HSE06 hybrid DFT predicts that Cd_Hf in monoclinic HfO2 in P21/c, No. 14 (total spin moment of 1 μB in the -1 charge state and 0 μB in the -2 charge state) (remark: one charge is never the lowest (negative U)) has a double acceptor level (1-/2-) above Ev of 1.10 eV and a double acceptor level (1-/2-) below Ec of 4.62 eV.
G0W0 from r²SCAN + r²SCAN relaxation energies gives Mo_Zr in Pb2ZrTiO6 in R3m, No. 160 (remark: less sure for a partly filled d or f shell; a charge may not be stable; the host's gap is unsure; not converged with the cell's size; not checked against measurements) a double donor level (2+/1+) above Ev of 2.55 eV.
DD-r²SCAN gives a nearest-neighbor F_O–F_O pair in HfZrO4 in Pc, No. 7 (alloy with ordered site occupancies, energetically preferred defect structure taken separately for each charge) (remark: the pair may not be bound; its two charges lie on unlike sites or axes; not checked against measurements) a transition level (2+/2-) above Ev of 5.50 eV, a pressure derivative of the (+2/-2) level position above the valence-band maximum of 7 meV/GPa and a shift per unit pressure of the (+2/-2) trap depth measured from the conduction band edge, EC − ET of 7 meV/GPa.
dielectric-dependent range-separated hybrid r²SCAN gives substitutional defect N_Se in an unsupported 1T-SnSe2 sheet one monolayer thick (remark: the defect holds the carrier little better than the perfect sheet does; such values missed their lab check) a double donor level (2+/1+) above Ev of 0.03 eV, a double donor level (2+/1+) below Ec of 2.33 eV and a vacuum-aligned ε(+2/+1) of -7.02 eV.
DD-RSH-CAM predicts that Mg_i in beta-Si3N4 in P63/m, No. 176 (remark: a lower state may be missing; this method missed its lab check) has a double donor level (2+/1+) above Ev of 4.86 eV, a double donor level (2+/1+) below Ec of 2.02 eV, a donor level (1+/0) above Ev of 5.30 eV and a donor level (1+/0) below Ec of 1.59 eV.
r²SCAN+rVV10 predicts that W-site Ga in free-standing 2H-WS2 single layer (remark: such values missed their lab check) has a double acceptor level (1-/2-) above Ev of 2.09 eV, a double acceptor level (1-/2-) below Ec of -0.12 eV and a vacuum-aligned ε(-1/-2) of -3.86 eV.
r²SCAN with HSE06 band edges predicts that Ta_i in C-type Dy2O3 (remark: a lower state may be missing; spin-orbit coupling matters here, and is left out; less sure for a partly filled d or f shell; an unsure finite-size correction; a charge may not be stable; the host's gap may be too narrow) has a transition level (4+/3+) above Ev of 3.08 eV, a transition level (4+/3+) below Ec of 2.37 eV, a triple donor level (3+/2+) above Ev of 3.15 eV and a triple donor level (3+/2+) below Ec of 2.31 eV.
DD-RSH-CAM gives interstitial Ru in rutile GeO2 in P42/mnm (remark: a lower state may be missing; less sure for a partly filled d or f shell; the host's gap may be too wide; this method missed its lab check) a transition level (4+/3+) above Ev of 1.47 eV, a transition level (4+/3+) below Ec of 3.76 eV, a triple donor level (3+/2+) above Ev of 2.60 eV, a triple donor level (3+/2+) below Ec of 2.63 eV, a double donor level (2+/1+) above Ev of 4.98 eV and a double donor level (2+/1+) below Ec of 0.25 eV.
DD-RSH-CAM gives Cl_i in wurtzite AlN in P63mc, No. 186 (remark: a lower state may be missing; not converged with the cell's size; this method missed its lab check) a transition level (1+/1-) above Ev of 3.70 eV and a transition level (1+/1-) below Ec of 2.69 eV.
r²SCAN with HSE06 band edges predicts that Na_i in cubic Sc2O3 in Ia-3, No. 206 (remark: a lower state may be missing; the carriers may be the host's own; the host's gap may be too narrow; the carriers probably lie mostly on the host's atoms) has a donor level (1+/0) above Ev of 4.92 eV and a donor level (1+/0) below Ec of 0.77 eV.
DD-RSH-CAM gives Mo_i in tetragonal perovskite BaTiO3 (remark: the perfect host is probably unstable at 0 K; a lower state may be missing; less sure for a partly filled d or f shell; this method missed its lab check) a transition level (2+/0) above Ev of 3.51 eV and a transition level (2+/0) below Ec of 0.84 eV.
r²SCAN+rVV10 + SOC predicts that substitutional defect N_S in an unsupported 1T-HfS2 sheet one monolayer thick (remark: a shallow level, mostly set by the cell's size; depends on the cell's size; such values missed their lab check) has an acceptor level (0/1-) above Ev of 0.20 eV, an acceptor level (0/1-) below Ec of 1.36 eV and a vacuum-aligned ε(0/-1) of -6.44 eV.
G0W0 from r²SCAN + r²SCAN+rVV10 relaxation energies predicts that F on S's site in 3R-MoS2 in R3m (on the 3a site with 3 Mo neighbours at a mean 2.40 Å) (remark: not converged with the cell's size; not checked against measurements) has a donor level (1+/0) above Ev of 0.62 eV.
HSE06 hybrid DFT predicts that Li_Ti in rutile TiO2 in P42/mnm, No. 136 (remark: the host's gap is unsure) has a donor level (1+/0) above Ev of 0.70 eV and a donor level (1+/0) below Ec of 2.70 eV.
HSE06 hybrid DFT predicts that interstitial P in wurtzite ZnO in P63mc (remark: a lower state may be missing; a less sure level; may be too deep; an unsure finite-size correction; the host's gap may be too narrow; the guest may have taken a host atom's site; this method missed its lab check) has a transition level (5+/4+) above Ev of 1.75 eV and a transition level (5+/4+) below Ec of 0.79 eV.
HSE06 hybrid DFT gives Mn_Si in 3C-SiC (remark: less sure for a partly filled d or f shell; this method missed its lab check) a donor level (1+/0) above Ev of 1.15 eV, a donor level (1+/0) below Ec of 1.08 eV, an acceptor level (0/1-) above Ev of 1.63 eV and an acceptor level (0/1-) below Ec of 0.60 eV.
DD-RSH-CAM gives K_Zr in monoclinic ZrO2 in P21/c, No. 14 (remark: the carriers may be the host's own; a charge may not be stable) a donor level (1+/0) above Ev of 1.38 eV and a donor level (1+/0) below Ec of 4.91 eV.
dielectric-dependent range-separated hybrid r²SCAN gives a vacancy of Ga in free-standing monolayer GaS (remark: such values missed their lab check) a double acceptor level (1-/2-) above Ev of 3.92 eV, a double acceptor level (1-/2-) below Ec of 0.37 eV, a vacuum-aligned ε(-1/-2) of -3.42 eV, a transition level (1+/1-) above Ev of 1.43 eV, a transition level (1+/1-) below Ec of 2.86 eV and a vacuum-aligned ε(+1/-1) of -5.91 eV.
r2SCAN meta-GGA predicts that Fe_i in quartz (SiO2) in P3221, No. 154 (μ_tot(q = +1) = 3 μB, μ_tot(q = 0) = 4 μB, q = +1 in a metastable atomic configuration) (remark: the spin is unsure; this method missed its lab check) has a donor level (1+/0) above Ev of 5.30 eV and a donor level (1+/0) below Ec of 1.31 eV.
DD-r²SCAN predicts that a vacancy of Si next to interstitial Li in diamond cubic Si in Fd-3m (net spin 2 μB at charge +1 and 3 μB at charge 0) (remark: the spin is unsure) has a donor level (1+/0) above Ev of 0.16 eV and a donor level (1+/0) below Ec of 0.99 eV.
rev-vdW-DF2 predicts that an adatom of Cl on free-standing monolayer 2H-WSe2 (remark: its spin or shape changed in this method; such values missed their lab check) has a donor level (1+/0) above Ev of -0.35 eV, a donor level (1+/0) below Ec of 1.95 eV, a vacuum-aligned ε(+1/0) of -5.66 eV, an acceptor level (0/1-) above Ev of 0.51 eV, an acceptor level (0/1-) below Ec of 1.09 eV and a vacuum-aligned ε(0/-1) of -4.80 eV.
r²SCAN+rVV10 predicts that an adatom of P on free-standing monolayer 2H-MoSe2 (remark: the same atoms are lower as another defect; such values missed their lab check) has a donor level (1+/0) above Ev of 0.17 eV, a donor level (1+/0) below Ec of 1.40 eV, a vacuum-aligned ε(+1/0) of -5.41 eV, an acceptor level (0/1-) above Ev of 1.43 eV, an acceptor level (0/1-) below Ec of 0.14 eV and a vacuum-aligned ε(0/-1) of -4.15 eV.
DD-RSH-CAM gives zinc incorporated on the boron sublattice in c-BP (remark: a charge may not be stable; this method missed its lab check) a donor level (1+/0) above Ev of 0.28 eV, a donor level (1+/0) below Ec of 1.67 eV, an acceptor level (0/1-) above Ev of 0.56 eV and an acceptor level (0/1-) below Ec of 1.40 eV.
r²SCAN+rVV10 with HSE06 band edges predicts that W_i in GaSb-I (remark: an unsure finite-size correction; a lower state may be missing; spin-orbit coupling matters here, and is left out; less sure for a partly filled d or f shell) has a donor level (1+/0) above Ev of 0.51 eV and a donor level (1+/0) below Ec of 0.37 eV.